DFT results

[TASK on r²SCAN geometries] Sb-doped SnO2 (P42/mnm, 2.08% of Sn sites substituted, 5.7×10²⁰ cm⁻³), periodically doped with neutral impurities, r2SCAN cell parameters from before doping, excluding SOC (remark: the same calculation in HSE06 missed its lab check): εF − εv = 3.364 eV, absorption-edge blueshift = 0.840 eV, electron effective mass from the plasma frequency = 0.361 mₑ, ħω_p = 1.48 eV